- quartz (SiO2) (P3_221), Si-site B next to O-site C, charge +1, atom: B with 2 O at 1.33 to 1.34 Å and 1 C at 1.59 Å, part of the defect: r²SCAN Bader charge of B (ground state) 2.27 e
- monoclinic HfO2 (P21/c), interstitial Ta, charge -2, spin 1/2, about C1 symmetry, nucleus: O with 4 Hf at 2.16 to 2.25 Å, 3.06 Å from the atom with the most spin: HSE06 (remark: this charge is never the stable one) principal ¹⁷O hyperfine value (smallest in size) -44.8 MHz, principal ¹⁷O hyperfine value (middle in size) -44.9 MHz, principal ¹⁷O hyperfine value (largest in size) -69.7 MHz, core-polarization part of the isotropic ¹⁷O hyperfine coupling 5.96 MHz
- clean Ge(001)-2x1 with its in-plane lattice constant changed by +1.5%, reaction AsH3(g) → AsH2* + H* (dissociative adsorption) at the two atoms of one dimer (bare Ge and bare Ge), surface supercell of 2.64 nm²: r2SCAN+rVV10 As-Ge distance at the transition state (a bond that the reaction forms) 2.48 Å, H-Ge distance at the transition state (a bond that the reaction forms) 2.01 Å, As-H distance at the transition state (a bond that the reaction breaks) 1.70 Å, lower bound on the transition state's imaginary frequency 841 cm-1
- a-InGaZnO4 at a low density of 5.53 g/cm³, O atom (bonded to 2 Ga and 2 Zn at 1.86 to 2.29 Å), no defects, quench #3: LAK on r2SCAN geometries (remark: such values missed their lab check; a learned potential made the glass) quadrupole coupling C_Q of ¹⁷O -2.10 MHz